Calculated properties

Q: What does PET-MAD-S 1.6+D3(BJ) (machine-learned potential) give for Bi2Sb2Se3Te3 in Cm (at 1.5 GPa)?
A: The volume is 29.6 Å³/atom.